Formula  Symmetry  System  Method  Remark  Result
vapor-phase ligand metathesis of WO2Cl2 with SiH2Cl2 giving WH(O)2Cl and SiHCl3  -  -  transition-state theory with Eckart tunneling on ωB97M-V//ωB97X-D3(BJ)  not checked against measurements  log10 of the rate constant in cm³ molecule⁻¹ s⁻¹ (100 °C, high-pressure limit) -30.1; log10 of the rate constant in cm³ molecule⁻¹ s⁻¹ (200 °C, high-pressure limit) -27.0; log10 of the rate constant in cm³ molecule⁻¹ s⁻¹ (300 °C, high-pressure limit) -24.9; log10 of the rate constant in cm³ molecule⁻¹ s⁻¹ (400 °C, high-pressure limit) -23.4
amorphous Ga-Zn-O with Ga:Zn = 1:1  -  O atom (bonded to 3 Ga; 2.88 Å from the defect) at an O vacancy holding two H (charge +2; as one H on metal and a hydroxyl; the missing O was bonded to 2 Ga and 1 Zn; nearest metals Ga at 1.8 Å, Zn at 2.2 Å, Ga at 2.9 Å, Zn at 3.1 Å and Ga at 3.2 Å)  r2SCAN  such values missed their lab check; a learned potential made the glass  quadrupole coupling C_Q of ¹⁷O 5.57 MHz; field-gradient asymmetry η 0.15
GaAs  -  N–Ga defect pair (N_{As}–Ga_{As}), charge -2, Cs symmetry, atom: the defect's N, with 4 Ga as neighbours  r2SCAN  -  on-site force constant (stiffest axis, with all other atoms held) 11.3 eV/Å²; on-site force constant (middle axis, with all other atoms held) 9.93 eV/Å²; on-site force constant (softest axis, with all other atoms held) 8.21 eV/Å²
monoclinic HfO2  -  La–F defect pair (La_{Hf}–F_{O}), ground-state structure at each charge state q  r2SCAN  the supercell may bias an open shell's anisotropy; not checked against measurements  slope of the formation energy with tensile biaxial strain in the (001) plane (charge +1, Fermi level at the valence band top) -198 meV/%; slope of the formation energy with tensile strain under uniaxial stress along [100] (charge +1, Fermi level at the valence band top) -17 meV/%
prereaction complex for the ligand exchange PtF6(g) + In(CH3)3(g) → Pt(CH3)F5(g) + In(CH3)2F(g)  -  spin multiplicity 3  ωB97X-D3(BJ)  -  Pt-F distance (bond that the reaction breaks) 2.06 Å; Pt-F Mayer bond order (bond that the reaction breaks) 0.37; In-C distance (bond that the reaction breaks) 2.57 Å; In-C Mayer bond order (bond that the reaction breaks) 0.42; Pt-C distance (bond that the reaction forms) 4.37 Å; Pt-C Mayer bond order (bond that the reaction forms) 0.00
Ge  -  H–vacancy defect pair (H_{i}–Vac_{Ge}), at the measured lattice, charge -2, spin 1/2, about Cs symmetry, nucleus: Ge with 4 Ge at 2.46 to 2.54 Å, 2.54 Å from the atom with the most spin, mean of 2 alike  HSE06  probably depends on the cell's size; sensitive to the k-mesh  net spin on the atom (in its Voronoi cell) 0.067 electrons; net s spin on the atom (in its PAW sphere) 0.008 electrons; net p spin on the atom (in its PAW sphere) 0.031 electrons; net d spin on the atom (in its PAW sphere) 0.002 electrons
gaseous ScEt2(OH)  -  name: diethyl(hydroxo)scandium  ωB97M-V//ωB97X-D3(BJ)  not checked against measurements  vertical ionization energy 8.07 eV; adiabatic ionization energy 7.31 eV; adiabatic electron affinity (the anion is rearranged) 0.24 eV; anion vertical detachment energy (the anion is rearranged) 0.63 eV
SiH3SiH2 on Si-terminated Mo3Si(110) with 17.7 F atoms per nm² preadsorbed  -  cell cross-section 1.35 nm^2  RPBE//rev-vdW-DF2  the same calculation in rev-vdW-DF2 missed its lab check on clean surfaces; the surface itself rearranges; the layer rearranges into a higher form than its reference, and a lower one may exist; an adsorbed state may be short-lived  formation energy (against SiH4(g) and H2(g)) 1.71 eV
Si on Se's site in free-standing monolayer PdSe2 (pentagonal)  -  -  r2SCAN+rVV10  not checked against measurements  formation energy when neutral (from diamond-structure Si and solid Se) 0.65 eV
α-cristobalite SiO2(101) with 4.9 single silanols per nm²  -  band of the Si-O stretch of O bonded to Hf and Si (mixed with the Hf-O stretch of O bonded to Hf and Si; one mode per cell) at the reacting site after the step O-HfBr3* + H → O-HfBr2* + HBr (earlier: HfBr4 binds at O-H and loses Br as HBr), 1.6 nm² cell  PBEsol  not checked against measurements; the product may have lower forms  infrared intensity (per cell, field normal to the surface) 260 km/mol
ZrSi2  Cmcm  Sn migration by the vacancy mechanism, on Si's site, paired with a vacancy of Si, axes c < a < b, rich limits set by the pure elements or spontaneous vacancies, ignoring other compounds  r2SCAN  this method missed its lab check; diffusion in real samples may be far faster  activation energy of diffusion with equilibrium vacancies (Zr-rich) 1.04 eV; activation energy of diffusion with equilibrium vacancies (Si-rich) 1.84 eV
clean Ta(110)  -  ordered monolayer of the carboxylic acid C5H10O2 (R-COOH → RCOO* + ½ H2, R = butyl), packing density 5.21 molecules/nm², 2 per supercell  rev-vdW-DF2  a carboxylate has bent over, and binds through its carbon too  mean number of bonds to the surface 8 per molecule
hydroxylated cubic bixbyite In2O3(111) with 3.4 bridging OH groups per nm²  -  reaction OH* + H2O2 → OOH* + H2O (surface group's replacement), periodic surface cell, 1.78 nm²  HSE06-D3(BJ)//r2SCAN+rVV10  not checked against measurements  adsorption energy before reaction (negative if bound) -1.41 eV; reaction energy (from the separated reactants to the separated products) -0.32 eV; reaction energy (from the separated reactants to the adsorbed products, before desorption) -0.98 eV; desorption energy of the gaseous product 0.66 eV
TiSi2  Cmcm  freestanding 2.93-nm-thick (010)-oriented thin film, 21-atomic-layer slab, Si-terminated on both sides, unrelaxed spacing of 1.99 Å to the subsurface Ti layer  RPBE on rescaled r2SCAN geometries  this method missed its lab check on elements' work functions  work function 5.04 eV
gaseous BrF4  -  name: bromine tetrafluoride  G0W0@ωB97X-D3(BJ)//ωB97X-D3(BJ)  not checked against measurements  binding energy of occupied level 7 (counted from the highest, with levels of like energy grouped) 16.4 eV; binding energy of occupied level 8 (counted from the highest, with levels of like energy grouped) 17.1 eV; binding energy of occupied level 9 (counted from the highest, with levels of like energy grouped) 18.0 eV; binding energy of occupied level 10 (counted from the highest, with levels of like energy grouped) 18.9 eV; binding energy of occupied level 11 (counted from the highest, with levels of like energy grouped) 19.9 eV; binding energy of occupied level 12 (counted from the highest, with levels of like energy grouped) 27.6 eV
bulk BAs (F-43m) in which 1.56% of the arsenic sites are occupied by oxygen (impurity density 5.7×10²⁰ cm⁻³)  -  ordered uncharged dopants of point symmetry mm2, r2SCAN-optimized lattice of the undoped material, spin-orbit effects ignored  LAK on r2SCAN geometries  not checked against measurements; another form is close in energy, and other methods may prefer it  magnetic moment per dopant 1 μB; magnetic moment on O 0.03 μB; magnetic moment on O's neighbors 0.41 μB
zinc-doped ZrO2 in the polar Pca2_1 phase, Zn on 3.12% of cation sites with compensating V_O on 1.56% of O sites  -  lattice-matched to the polar phase's (111) plane under 0% biaxial strain, own minimum-energy orientation, cation disorder from a single Zr31ZnO63 SQS  HSE06 on r2SCAN+rVV10 geometries  not checked against measurements  energy relative to the polar Pca21 film 0.0 meV per formula unit
wurtzite GaN  P63mc  Ge on Ga's site next to Mg on Ga's site, charge 0  r2SCAN  such values missed their lab check  initial-state N 1s binding-energy shift from the perfect crystal (one atom 1.1 Å from the defect's centre) -0.09 eV; initial-state N 1s binding-energy shift from the perfect crystal (mean over 2 atoms 2.5 Å from the defect's centre) 0.58 eV; initial-state N 1s binding-energy shift from the perfect crystal (mean over 2 atoms 2.6 Å from the defect's centre) -0.79 eV; initial-state N 1s binding-energy shift from the perfect crystal (one atom 3.3 Å from the defect's centre) 0.58 eV; initial-state N 1s binding-energy shift from the perfect crystal (one atom 3.4 Å from the defect's centre) -0.83 eV
P on Si's site near the interface of HfO2/SiO2 on Si(001)  -  3.1 Å inside the Si from interface 1, where its top (001) surface meets SiO2  TASK  one site in one model; shallow levels aren't counted  stable charge across the gap of Si 1 e
Mg replacing W at the (114)[1-10] STGB in C11b WSi2  -  one impurity atom per 0.82 nm²  r2SCAN  not checked against measurements  segregation energy from a substitutional site in bulk WSi2 (negative if bound) (most stable site) -1.41 eV
GaP  -  Ag interstitial defect, minimum-energy geometry along the jump path  r2SCAN  a rival form or path lies close; not checked against measurements  relaxation volume (charge +1, Fermi level at the valence band top) 18.2 Å³; relaxation volume (charge +1, Fermi level at the conduction band bottom) 15.1 Å³
reaction Cu(hfac)(cod)* → Cu(hfac)* + cod* on Al/Cu-terminated θ-CuAl2(101)  -  cod: 1,5-cyclooctadiene, hfac: hexafluoroacetylacetonate  r2SCAN+rVV10//rev-vdW-DF2  this method puts whole depositions too far uphill  reaction energy (each species adsorbed separately) -0.29 eV
bare β-Ga2O3(010)  -  surface Ga atom (bonded to 3 O, and to O of the adsorbate; 0.1 Å below the adsorbate-free surface's top heavy atom) beside intact adsorbed acetylacetone (enol), coverage 0.73 per nm²  r2SCAN ΔSCF on r2SCAN+rVV10 geometries  its lab check passed, but had no case like this; the surface is metastable, as it has a lower form; its calibration, in a metal, may not carry over; at best metastable, as a reacted form is lower; a bond of the surface opens  core-level Ga 2p3/2 binding energy (from the vacuum level of the adsorbate-free surface, calibrated to one measured line) 1122.86 eV
H interstitial close to the Si(001)/Si2N2O interface  -  d = 0.1 Å from interface 2 into a-Si2N2O, bonding: 1 N (q = +1), 1 Si (q = -1)  TASK  one site in one model; one charge is only metastable; its depth differs with its charge; the same calculation in HSE06 missed its lab check  transition level above valence band of Si (+1/0) 1.18 eV